Relaxed structures from a DFT study of randomly placed F atoms on Ni sites in Ni2Si (Pnma); 6.2 per 100 lattice sites, or 9% of the Ni sites

They can include metastable forms, forms that only their symmetry keeps from distorting, and reference structures, such as a clean host or a free molecule. Many lattices were held, and may come from another functional. Learned potentials proposed many of the starting structures, and made any amorphous part.

A periodic cell (12 F, 116 Ni and 64 Si atoms), relaxed in PBEsol with the lattice free:
192
Lattice="-10.0064 -3.7702 -7.0012 -9.9951 3.7029 7.0218 0.0456 11.1545 -6.9824" pbc="T T T"
Ni -9.742 6.463 -12.55
Si -8.694 8.351 -11.328
Ni -10.682 4.674 -10.894
Ni -11.025 8.358 -10.873
Ni -9.159 6.543 -10.054
Ni -9.272 2.77 -10.03
Si -11.547 6.437 -9.824
Si -6.398 6.475 -9.68
Ni -12.719 4.47 -9.15
Ni -12.875 8.638 -9.163
Ni -7.661 4.584 -9.094
Ni -7.652 8.418 -9.138
Ni -10.249 0.877 -8.483
Ni -10.083 4.703 -8.486
Ni -5.122 8.312 -8.479
Ni -10.094 8.454 -8.351
Ni -15.21 8.261 -8.324
F -11.509 6.712 -8.124
Si -8.956 2.78 -7.79
Si -13.945 6.395 -7.764
Si -8.792 6.534 -7.822
Si -8.826 10.201 -7.818
Si -3.808 10.184 -7.803
Si -3.922 6.432 -7.727
Si -14.014 10.175 -7.678
Ni -11.457 2.892 -7.562
Ni -1.524 10.224 -7.456
Ni -6.569 6.462 -7.392
Ni -11.731 10.142 -7.403
Ni -6.575 10.125 -7.381
Ni -16.58 10.176 -7.386
Ni -6.71 2.803 -7.311
F -12.751 0.551 -6.563
Ni -13.299 4.527 -6.636
Ni -8.349 4.666 -6.562
Ni -18.288 8.32 -6.565
Ni -13.368 8.305 -6.564
Ni -8.194 8.34 -6.566
Ni -3.416 8.322 -6.511
Si -11.124 0.976 -6.265
Si -10.977 4.749 -6.297
Si -5.85 8.296 -6.269
Si -10.97 -2.86 -6.222
Si -6.197 0.897 -6.169
Si -15.89 4.515 -6.219
Si -11.101 8.297 -6.178
Si -1.05 8.379 -6.203
Si -6.077 4.603 -6.135
Si -16.056 8.303 -6.132
F -8.68 0.911 -5.851
Ni -9.924 -0.97 -5.611
Ni -4.766 2.731 -5.602
Ni -9.758 2.89 -5.581
Ni -4.722 6.326 -5.554
Ni -14.718 6.456 -5.583
Ni -9.798 10.151 -5.604
Ni -4.644 10.326 -5.644
Ni -9.693 6.555 -5.515
Ni -14.676 2.672 -5.421
Ni -14.793 10.152 -5.436
Ni -12.143 2.892 -5.129
Ni -12.211 6.423 -5.025
Ni -2.248 10.077 -5.024
F -17.539 6.007 -4.861
Ni -7.267 6.495 -4.906
Ni -17.276 10.209 -4.873
Ni -12.3 10.169 -4.923
Ni -7.362 10.259 -4.868
Ni -7.215 2.85 -4.782
Ni -7.257 -1.061 -4.736
F -13.369 -0.292 -4.633
F -2.095 6.419 -4.518
F -5.97 8.485 -4.526
Si -13.59 4.627 -4.392
Si -3.607 4.599 -4.357
Si -3.429 12.039 -4.371
Si -18.467 8.319 -4.253
Si -13.555 8.303 -4.302
Si -8.688 8.336 -4.33
Si -8.625 12.016 -4.284
Si -18.414 4.651 -4.23
Si -8.446 4.768 -4.186
Si -3.708 8.298 -4.229
Si -13.46 12.025 -4.187
Si -8.385 0.919 -4.058
Si -13.262 1.277 -4.064
Ni -5.75 0.893 -3.984
Ni -16.099 0.992 -3.99
Ni -10.688 4.694 -4.014
Ni -10.829 1.051 -3.901
Ni -5.84 4.675 -3.856
Ni -15.84 8.31 -3.865
Ni -10.943 8.324 -3.905
Ni -5.708 11.897 -3.913
Ni -15.693 11.974 -3.861
Ni -10.894 12.017 -3.868
Ni -15.734 4.617 -3.786
Ni -9.321 -0.99 -3.161
Ni -4.045 -0.93 -3.093
Ni -4.113 2.75 -3.113
Ni -9.16 2.929 -3.123
Ni -14.136 6.475 -3.113
Ni -9.246 10.187 -3.075
F -14.846 -0.562 -2.988
Ni -4.225 6.388 -3
Ni -14.067 10.15 -2.983
Ni -3.946 10.254 -3.041
Si -1.502 6.473 -2.858
Ni -14.498 2.651 -2.836
Si -1.331 2.79 -2.794
Si -6.289 -0.974 -2.673
Si -11.466 -0.849 -2.666
F -12.845 3.996 -2.719
Si -11.49 6.384 -2.749
Si -6.453 6.525 -2.699
Si -11.511 10.176 -2.655
Si -6.332 2.711 -2.65
Si -16.66 2.794 -2.616
Si -11.337 2.849 -2.595
Si -6.213 10.194 -2.617
Si -16.321 6.448 -2.509
F -7.835 0.983 -2.352
Ni -2.67 4.597 -2.173
Ni -7.597 8.527 -2.207
Ni -2.6 0.944 -2.14
F -9.1 6.977 -2.072
Ni -12.716 8.235 -2.055
Ni -7.651 11.973 -2.056
Ni -17.653 0.776 -1.998
Ni -12.642 12.078 -1.955
Ni -12.668 1.033 -1.892
Ni -7.61 4.498 -1.915
Ni -17.776 4.7 -1.928
Ni -5.168 8.306 -1.551
Ni -5.134 0.806 -1.492
Ni -5.102 4.544 -1.421
Ni -10.221 4.569 -1.45
Ni -15.182 8.309 -1.373
Ni -10.314 8.571 -1.432
Ni -10.144 12.042 -1.404
Ni -10.262 0.869 -1.349
Ni -15.303 4.594 -1.256
Ni -15.252 0.942 -1.212
Si -3.909 2.669 -0.835
Si -18.98 2.757 -0.816
Si -13.899 6.411 -0.834
Si -8.804 10.188 -0.804
Si -8.872 13.917 -0.774
Si -8.929 2.814 -0.742
Si -3.827 6.401 -0.742
Si -13.941 2.722 -0.64
Ni -1.507 2.662 -0.55
Si -8.71 6.093 -0.604
Ni -11.604 6.469 -0.463
Ni -6.566 2.708 -0.399
Ni -6.438 6.415 -0.432
Ni -11.7 10.24 -0.352
Ni -16.751 2.744 -0.311
Ni -11.626 2.735 -0.332
Ni -6.571 10.149 -0.347
Ni -3.161 0.883 0.342
Ni -8.251 8.195 0.302
Ni -18.403 0.903 0.43
Ni -8.408 0.913 0.406
Ni -13.319 4.604 0.43
Ni -13.249 8.232 0.414
Ni -13.387 0.839 0.529
Si -11.123 0.826 0.818
Si -6.178 0.813 0.789
Si -5.84 4.537 0.78
Si -11.072 4.635 0.772
Si -10.967 8.339 0.756
Si -16.14 0.886 0.904
F -8.319 4.583 1.007
Ni -4.811 2.458 1.325
Ni -9.757 10.264 1.345
Ni -9.768 6.552 1.413
Ni -9.865 2.635 1.492
Ni -14.816 2.739 1.505
Ni -7.175 6.724 2.043
Ni -7.22 2.552 2.145
Ni -12.306 2.748 2.073
Ni -12.233 6.52 2.053
Si -13.481 4.637 2.693
Si -8.396 4.574 2.765
Ni -10.715 4.628 3.008
Ni -10.607 8.291 3.036
Ni -9.118 2.726 3.908
Ni -9.008 6.455 3.875
Si -6.443 2.651 4.294
Si -11.396 2.768 4.269
Ni -10.121 4.57 5.47

A periodic cell (12 F, 116 Ni and 64 Si atoms), relaxed in PBEsol with the lattice free:
192
Lattice="4.9608 -11.0966 0.0843 10.0943 7.4734 -0.1166 -0.0651 -0.1352 14.0511" pbc="T T T"
Ni 11.856 -2.663 0.253
Ni 11.725 0.971 0.268
Ni 1.62 -2.801 0.411
Ni 1.638 0.954 0.383
Ni 6.979 0.977 0.393
Ni 6.983 4.505 0.371
Ni 6.661 -2.788 0.478
Si 9.199 0.985 0.594
F 10.408 -5.057 0.669
Si 14.059 -2.737 0.688
Si 9.196 4.653 0.662
Si 3.902 -2.697 0.849
Si 3.833 -6.472 0.871
Si 8.736 -6.446 0.879
Si 8.95 -2.79 0.862
Si 3.822 0.952 0.919
F 6.369 -6.435 1.181
F 9.728 -0.499 1.344
Ni 10.384 6.556 1.323
Ni 5.121 -4.502 1.45
Ni 5.266 -0.801 1.421
Ni 10.364 2.781 1.367
Ni 5.164 -8.408 1.511
Ni 5.268 2.9 1.474
Ni 12.855 -4.623 1.996
Ni 12.832 -0.871 1.954
Ni 7.889 2.789 1.967
Ni 2.709 -4.667 2.055
Ni 2.76 -0.891 2.105
Ni 7.774 -4.425 2.222
Ni 7.774 -8.413 2.288
Ni 7.621 -1.068 2.369
Si 11.59 -2.738 2.529
Si 6.556 0.982 2.575
Si 11.676 0.982 2.649
Si 6.535 4.625 2.633
Si 1.512 -2.775 2.717
Si 6.188 -2.738 2.734
Si 1.41 0.936 2.697
Si 6.603 -6.436 2.923
Ni 9.353 4.665 2.931
Ni 14.191 -2.734 3.012
Ni 9.403 1.015 2.994
Ni 4.178 -6.495 3.141
Ni 9.111 -6.48 3.135
Ni 9.419 -2.755 3.094
Ni 4.295 1.002 3.091
Ni 3.96 -2.844 3.162
Ni 11.009 -4.553 3.806
Ni 11.101 -0.892 3.839
Ni 11.047 2.84 3.848
Ni 0.858 -0.93 3.932
Ni 5.982 2.795 3.885
Ni 5.799 -8.295 3.987
Ni 5.731 -4.628 3.965
Si 13.621 -4.584 4.217
Si 13.624 -0.885 4.234
Si 8.755 2.835 4.158
Si 8.884 -0.926 4.328
F 5.063 -0.421 4.293
Si 3.484 -4.7 4.4
Si 8.726 -4.641 4.368
Si 3.441 -0.977 4.364
Si 8.721 -8.322 4.517
Ni 7.578 1.005 4.615
Ni 7.423 -2.926 4.679
Ni 7.512 4.654 4.781
Ni 12.358 -2.759 4.916
Ni 12.383 0.942 4.946
Ni 2.314 0.951 4.917
Ni 2.246 -2.812 5.05
Ni 7.319 -6.479 5.095
Ni 9.933 0.943 5.427
Ni 9.903 4.657 5.435
F 6.795 -1.186 5.536
Ni 4.757 -10.174 5.595
Ni 4.753 -6.51 5.696
F 10.234 -6.143 5.729
Ni 4.623 -2.949 5.722
Ni 9.805 -2.81 5.663
Si 6.091 2.6 6.149
Si 11.11 -4.641 6.186
Si 0.981 -0.965 6.21
Si 11.081 -0.95 6.15
Si 11.05 2.796 6.163
Si 6.094 -8.332 6.269
Si 6.045 -4.652 6.252
F 5.809 0.694 6.251
Ni 8.404 2.818 6.406
Ni 13.382 -4.615 6.49
Ni 13.356 -0.915 6.518
Ni 8.338 -8.381 6.748
Ni 3.182 -4.741 6.693
Ni 8.227 -4.549 6.685
Ni 3.261 -0.983 6.66
Si 5.556 -1.009 6.688
F 7.828 -0.084 7.226
Ni 11.766 -2.754 7.376
Ni 1.542 0.864 7.422
Ni 11.568 0.889 7.393
Ni 6.75 4.558 7.431
Ni 6.689 -6.481 7.531
Ni 1.563 -2.843 7.486
Si 9.047 0.979 7.608
Ni 6.359 -2.875 7.679
Si 14.024 -2.756 7.707
Si 9.006 4.647 7.66
Si 9.008 -6.447 7.782
Si 3.755 -6.578 7.888
Si 3.831 -2.889 7.92
Si 8.746 -2.758 7.884
Si 3.758 0.863 7.946
Ni 5.276 2.624 8.274
Ni 10.276 6.463 8.344
Ni 10.269 -4.564 8.351
Ni 10.213 -1.015 8.365
Ni 10.192 2.829 8.416
Ni 5.129 -8.326 8.467
Ni 5.049 -4.801 8.528
Ni 5.106 -0.958 8.883
Ni 7.715 2.703 8.881
Ni 12.77 -4.546 8.952
Ni 7.531 -8.408 9.145
Ni 2.636 -1.075 9.101
Ni 12.717 -1.006 9.085
Ni 2.552 -4.781 9.159
Ni 7.526 -4.564 9.183
Ni 7.612 -1.115 9.234
F 8.944 -6.648 9.513
Si 11.308 -2.835 9.613
Si 6.423 0.906 9.579
Si 11.358 0.854 9.653
Si 6.623 4.689 9.657
Si 6.274 -6.527 9.773
Si 1.326 -2.895 9.78
Si 1.54 0.822 9.754
Ni 14.369 -2.763 9.947
Ni 9.055 0.838 9.924
Si 6.259 -2.74 9.991
Ni 9.096 4.679 9.982
Ni 4.089 0.97 10.149
Ni 4.043 -6.597 10.157
Ni 4.002 -2.943 10.175
Ni 9.115 -2.924 10.182
Ni 10.754 -0.981 10.814
Ni 5.928 2.807 10.769
Ni 10.789 2.712 10.867
Ni 5.813 -8.404 11.002
Ni 10.514 -4.819 10.977
Ni 5.755 -4.712 11.022
Ni 0.808 -1.024 10.952
Si 8.503 2.785 11.13
Si 13.585 -4.533 11.296
Si 8.568 -1.05 11.349
Si 3.463 -1.014 11.277
Si 13.615 -1.015 11.261
Si 8.431 -8.332 11.413
Si 3.435 -4.777 11.392
Si 8.35 -4.784 11.408
F 12.184 -3.308 11.355
Ni 12.272 0.808 11.831
Ni 7.403 0.97 11.834
F 5.74 -0.289 11.862
Ni 7.261 4.716 11.905
Ni 2.208 -2.891 12.002
Ni 2.265 0.829 11.988
Ni 7.21 -2.888 12.064
Ni 7.07 -6.582 12.166
Ni 9.825 4.54 12.424
Ni 9.58 -6.652 12.538
Ni 9.809 0.753 12.467
Ni 4.718 -10.311 12.595
Ni 4.628 -6.561 12.64
Ni 4.677 -2.913 12.626
Ni 9.693 -2.861 12.764
Si 11.161 -1.047 13.04
Si 6.187 2.762 13.017
Si 11.057 2.677 13.121
Si 11.112 -4.671 13.214
Si 1.012 -1.057 13.233
F 5.008 1.463 13.212
Si 5.868 -8.411 13.308
Si 5.89 -4.759 13.308
Si 5.896 -1.12 13.337
Ni 13.42 -0.969 13.536
Ni 8.464 2.69 13.453
Ni 13.415 -4.751 13.581
Ni 8.119 -1.058 13.552
Ni 3.319 -1.016 13.613
Ni 8.097 -8.412 13.744
Ni 8.107 -4.756 13.678
Ni 3.241 -4.731 13.669

A periodic cell (12 F, 116 Ni and 64 Si atoms), relaxed in PBEsol with the lattice free:
192
Lattice="-9.9374 -7.425 -0.007 -9.9887 7.4926 0.0183 0.0081 -0.0238 -14.0841" pbc="T T T"
Ni -13.297 -2.827 -13.742
Ni -13.278 0.894 -13.741
Ni -18.358 1.043 -13.729
Ni -8.356 -2.797 -13.649
Ni -3.24 0.967 -13.604
Ni -8.373 4.649 -13.647
Ni -8.482 0.961 -13.54
Si -11.146 4.635 -13.374
Si -10.897 -6.543 -13.294
Si -16.051 -2.769 -13.338
Si -11.04 -2.812 -13.276
Si -16.031 1.006 -13.327
Si -6.165 0.957 -13.344
Si -6.166 -2.774 -13.194
Si -11.011 0.893 -13.23
F -13.51 4.646 -13.063
Ni -14.756 2.762 -12.771
Ni -4.842 2.778 -12.776
Ni -14.811 -0.881 -12.674
Ni -9.934 6.403 -12.671
Ni -9.718 -4.656 -12.618
Ni -9.778 -0.986 -12.575
Ni -4.881 -0.79 -12.642
Ni -9.811 2.865 -12.548
F -17.691 -0.421 -12.088
Ni -7.221 -4.713 -12.004
Ni -12.248 -4.599 -11.99
Ni -12.263 -0.915 -11.987
Ni -7.304 -0.931 -11.985
Ni -2.313 -0.776 -11.982
Ni -7.344 2.851 -12.029
Ni -12.191 2.613 -11.947
Si -13.71 -2.774 -11.565
Si -13.563 0.938 -11.449
Si -3.622 0.967 -11.381
Si -8.453 -2.826 -11.332
Si -18.423 0.958 -11.291
Si -8.67 4.638 -11.324
Si -13.42 4.721 -11.31
Si -8.357 0.93 -11.236
Ni -5.876 0.996 -11.089
Ni -11.019 4.726 -11.065
Ni -10.697 -6.469 -11.016
Ni -5.742 -2.855 -10.992
Ni -10.712 -2.831 -11.041
Ni -15.922 -2.723 -11.04
Ni -10.567 0.917 -10.979
Ni -15.761 1.011 -10.964
Ni -14.214 -0.912 -10.312
Ni -4.274 2.813 -10.295
Ni -4.209 -0.904 -10.18
Ni -14.061 2.844 -10.205
Ni -9.028 -4.68 -10.143
Ni -9.287 6.515 -10.092
Ni -9.039 -0.99 -10.032
Ni -9.057 2.726 -9.985
Si -6.465 -1.031 -9.862
Si -11.32 -0.947 -9.947
Si -11.368 2.825 -9.854
Si -11.323 -4.629 -9.769
Si -16.427 -0.883 -9.774
Si -1.512 -0.925 -9.807
Si -6.544 2.827 -9.825
Si -6.342 -4.668 -9.721
Ni -12.746 -2.783 -9.54
Ni -2.676 0.932 -9.207
Ni -7.764 4.76 -9.175
Ni -17.637 0.93 -9.117
Ni -12.721 4.71 -9.083
Ni -7.623 -2.827 -9.046
F -6.795 0.23 -8.786
Ni -10.033 -2.924 -8.671
F -11.971 -0.226 -8.581
Ni -10.247 4.651 -8.597
Ni -10.129 -6.589 -8.536
Ni -15.208 -3.003 -8.465
Ni -15.163 1.001 -8.486
Ni -5.05 1.27 -8.534
Ni -5.215 -2.636 -8.441
Ni -9.912 0.703 -8.369
F -11.906 2.059 -8.447
Si -13.449 -4.497 -8.142
Si -14.312 -1.004 -8.124
Si -8.885 -4.769 -7.853
Si -3.897 -0.832 -7.887
Si -14.049 2.914 -7.849
Si -8.964 6.522 -7.837
Si -9.293 2.796 -7.703
Si -8.642 -1.031 -7.626
Ni -7.064 2.896 -7.608
Ni -1.613 -1.007 -7.518
Ni -16.584 -0.948 -7.467
Ni -11.354 -4.767 -7.425
Ni -6.599 -4.662 -7.441
F -11.383 -2.045 -7.295
F -13.374 -1.267 -6.786
F -7.263 -0.388 -6.738
Ni -3.29 0.994 -6.673
Ni -18.184 0.908 -6.606
Ni -13.422 1.11 -6.594
Ni -13.299 4.674 -6.645
Ni -8.493 4.673 -6.638
Ni -8.441 -2.975 -6.548
Si -5.323 2.115 -6.503
Ni -8.626 1.099 -6.373
Si -11.067 4.563 -6.358
Si -10.987 -6.632 -6.223
Ni -14.047 -3.494 -6.174
Si -6.098 -2.772 -6.25
Si -15.88 0.891 -6.242
Si -6.239 4.627 -6.214
Si -11.019 0.945 -6.133
Si -10.775 -2.942 -6.029
Ni -4.649 -1.081 -5.677
Ni -9.774 6.495 -5.568
Ni -9.692 -4.892 -5.543
Ni -14.789 2.883 -5.55
Ni -9.72 -0.966 -5.377
Ni -9.867 2.897 -5.427
F -5.678 1.382 -5.067
Ni -12.173 -4.606 -4.974
Ni -7.27 -4.562 -4.963
Ni -2.236 -0.992 -5.046
Ni -17.262 -0.924 -5.015
Ni -14.818 -0.912 -4.962
Ni -12.268 2.785 -5.045
Ni -7.44 2.866 -4.993
Ni -12.195 -0.785 -4.718
Si -8.494 -2.717 -4.263
F -6.903 -0.29 -4.347
Si -3.347 0.898 -4.326
Si -18.455 0.965 -4.293
Si -13.619 0.967 -4.349
Si -13.518 4.661 -4.331
Si -8.57 4.695 -4.277
Si -13.403 -2.668 -4.111
Si -8.424 0.863 -4.142
Ni -15.802 -2.906 -3.958
Ni -10.86 4.683 -3.988
Ni -10.797 -6.564 -3.928
Ni -5.766 -2.795 -3.932
Ni -10.689 0.97 -3.886
Ni -15.955 1.068 -3.948
Ni -10.843 -2.766 -3.824
Ni -4.058 -0.898 -3.208
Ni -9.098 -4.626 -3.104
Ni -14.129 2.784 -3.123
Ni -4.088 2.773 -3.136
Ni -9.172 6.534 -3.073
Ni -9.033 2.798 -3.026
Si -16.384 -0.921 -2.871
Ni -9.169 -0.939 -2.937
Si -6.347 -0.885 -2.751
Si -11.309 2.813 -2.756
Si -11.37 -4.701 -2.706
Si -6.409 -4.581 -2.685
Si -1.503 -1.003 -2.735
Si -6.468 2.712 -2.727
Si -11.362 -0.897 -2.615
F -13.995 -0.714 -2.396
Ni -12.591 1.053 -2.172
Ni -7.638 -2.708 -2.088
Ni -17.662 0.976 -2.066
Ni -12.599 4.486 -2.091
Ni -12.579 -2.895 -1.983
Ni -2.736 0.886 -2.035
Ni -7.684 4.686 -2.035
Ni -7.744 0.907 -1.901
Ni -5.28 0.922 -1.637
Ni -10.149 -6.509 -1.499
Ni -10.199 4.709 -1.454
Ni -15.168 -2.942 -1.447
Ni -10.173 -2.762 -1.386
Ni -10.201 0.905 -1.406
Ni -15.276 1.15 -1.435
F -4.395 -2.327 -1.155
Si -13.81 2.741 -0.871
Si -3.887 2.723 -0.859
Si -8.921 -4.607 -0.837
Si -8.908 6.544 -0.795
Si -14.031 -0.957 -0.705
Si -8.932 -0.904 -0.692
Si -4.012 -0.731 -0.716
Si -9.039 2.818 -0.73
Ni -16.497 -0.878 -0.55
Ni -1.69 -0.901 -0.466
Ni -11.535 -4.683 -0.402
Ni -6.672 -4.539 -0.42
Ni -11.699 -0.923 -0.395
Ni -6.663 -0.888 -0.399
Ni -11.557 2.76 -0.414
Ni -6.765 2.782 -0.439
